First-principles data

At the r²SCAN+rVV10 level, BiSb2Te4 in R-3m, rhombohedral shows a ħω of the lowest plasmon of 15.41 eV. According to r²SCAN, LaIrC in P42/mmc has a ħω of the lowest plasmon of 13.37 eV. According to r²SCAN+rVV10, Pt3Te8 in R-3, rhombohedral has a ħω of the lowest plasmon of 18.27 eV. At the r²SCAN level, Sc3Ru3Ge2B in P-62m, hexagonal shows a ħω of the lowest plasmon of 15.43 eV and a width of the photon-energy range with hyperbolic dispersion of 0.06 eV. According to r²SCAN, Th2Hg in I4/mcm, tetragonal has a ħω of the lowest plasmon of 5.79 eV. At the r²SCAN level, Ta6C3N in R3, rhombohedral shows a ħω of the lowest plasmon of 19.96 eV and a width of the photon-energy range with hyperbolic dispersion of 0.00 eV. At the r²SCAN level, Nb3Pt4Al2 in C2/m, monoclinic shows a ħω of the lowest plasmon of 16.30 eV. According to r²SCAN, NbRuB in Pmma, orthorhombic has a ħω of the lowest plasmon of 23.54 eV and a width of the photon-energy range with hyperbolic dispersion of 0.00 eV. According to r²SCAN, AuZnGa in F-43m, cubic has a ħω of the lowest plasmon of 8.89 eV. At the r²SCAN level, Hf2GeN in P63/mmc shows a ħω of the lowest plasmon of 17.19 eV. At the r²SCAN level, B2 RuSi shows a ħω of the lowest plasmon of 23.84 eV. At the r²SCAN level, Pt2Al3 in P-3m1, trigonal shows a ħω of the lowest plasmon of 18.70 eV and a width of the photon-energy range with hyperbolic dispersion of 0.00 eV.